DFT results

zincite (ZnO), vacant Zn site complexed with N replacing O (VZn–NO), overall spin moment 2 μB when the defect charge is -1, 1 μB when it is -2 | DD-r2SCAN (remark: one charge is never the lowest (negative U); such values missed their lab check) | vertical emission energy if radiative (electron capture at charge -1) 0.39 eV | vertical photoionization energy (electron release from charge -2) 2.21 eV | vertical emission energy if radiative (hole capture at charge -2) 1.14 eV | vertical photoionization energy (hole release from charge -1) 2.96 eV
cubic diamond (C), Re at a substitutional site (ReC), overall spin moment 1 μB when the defect charge is 0, 0 μB when it is -1 | HISS (remark: such values missed their lab check) | vertical emission energy if radiative (electron capture at charge 0) 2.26 eV | vertical photoionization energy (electron release from charge -1) 2.32 eV | vertical emission energy if radiative (hole capture at charge -1) 3.70 eV | vertical photoionization energy (hole release from charge 0) 3.76 eV
monoclinic ZrO2 (P21/c), interstitial Zr, net spin 0 μB at charge +4 and 1 μB at charge +3 | HISS (remark: an unsure charge correction; the host also self-traps holes; such values missed their lab check) | vertical emission energy if radiative (hole capture at charge +3) 2.61 eV | vertical photoionization energy (hole release from charge +4) 4.43 eV
rutile SnO2, Ir replacing Sn (IrSn), overall spin moment 1 μB when the defect charge is +2, 2 μB when it is +1 | hybrid DFT (HSE06) (remark: such energies were too low in their lab check) | vertical emission energy if radiative (electron capture at charge +2) 1.83 eV | vertical photoionization energy (hole release from charge +2) 1.03 eV
magnesium oxide MgO (Fm-3m), Rh replacing Mg (RhMg), overall spin moment 1 μB when the defect charge is +2, 0 μB when it is +1 | HISS (remark: such values missed their lab check) | vertical emission energy if radiative (electron capture at charge +2) 5.64 eV | vertical photoionization energy (hole release from charge +2) 2.18 eV
diamond cubic Si (Fd-3m), Zn on Si's site next to interstitial Si, net spin 1 μB at charge +1 and 0 μB at charge 0 | hybrid DFT (HSE06) (remark: it has rearranged away from the named sites; such energies were too low in their lab check) | vertical emission energy if radiative (electron capture at charge +1) 0.41 eV | vertical photoionization energy (electron release from charge 0) 0.43 eV | vertical emission energy if radiative (hole capture at charge 0) 0.71 eV | vertical photoionization energy (hole release from charge +1) 0.73 eV
4H-SiC (P63mc), Mg on Si's site next to Mg on Si's site, on the quasi-cubic site of Si and the quasi-cubic site of Si, net spin 2 μB at charge -2 and 1 μB at charge -3 | DFT (r2SCAN) (remark: the spin is unsure; the pair isn't bound at some charges; such energies were too low in their lab check) | vertical emission energy if radiative (electron capture at charge -2) 1.23 eV | vertical photoionization energy (electron release from charge -3) 1.55 eV | vertical emission energy if radiative (hole capture at charge -3) 1.06 eV | vertical photoionization energy (hole release from charge -2) 1.38 eV
monoclinic HfO2 (P2_1/c), Al replacing Hf complexed with Al replacing Hf (AlHf–AlHf), overall spin moment 1 μB when the defect charge is +1, 0 μB when it is 0 | hybrid DFT (HSE06) (remark: the same atoms are lower as another defect; such energies were too low in their lab check) | vertical emission energy if radiative (electron capture at charge +1) 3.32 eV
α-quartz SiO2, Sn replacing Si complexed with S replacing O (SnSi–SO), total spin moment of 0 μB in the +2 charge state and 1 μB in the +1 charge state, with a metastable structure in the +1 charge state | HISS (remark: it has rearranged away from the named sites; one charge is never the lowest (negative U); such values missed their lab check) | vertical emission energy if radiative (electron capture at charge +2) 4.00 eV | vertical photoionization energy (electron release from charge +1) 8.14 eV | vertical emission energy if radiative (hole capture at charge +1) 0.83 eV | vertical photoionization energy (hole release from charge +2) 4.97 eV
alpha-Al2O3, N replacing O (NO), overall spin moment 1 μB when the defect charge is +4, 0 μB when it is +3 | DFT (r2SCAN) (remark: it has rearranged away from the named sites; the same atoms are lower as another defect; an unsure charge correction; one charge would lose its carrier to a band; such energies were too low in their lab check) | vertical emission energy if radiative (electron capture at charge +4) 6.04 eV | vertical photoionization energy (hole release from charge +4) 1.11 eV
hexagonal La2O3 (P-3m1), Ge on La's site, net spin 1 μB at charge -2 and 0 μB at charge -3 | hybrid DFT (HSE06) (remark: one charge is never the lowest (negative U); it has rearranged away from the named sites; such energies were too low in their lab check) | vertical emission energy if radiative (electron capture at charge -2) 0.12 eV | vertical photoionization energy (electron release from charge -3) 1.97 eV
c-BAs, Cu on B's site, net spin 1 μB at charge -1 and 0 μB at charge -2 | hybrid DFT (HSE06) (remark: such energies were too low in their lab check) | vertical emission energy if radiative (electron capture at charge -1) 0.72 eV | vertical photoionization energy (electron release from charge -2) 0.94 eV | vertical emission energy if radiative (hole capture at charge -2) 0.88 eV | vertical photoionization energy (hole release from charge -1) 1.10 eV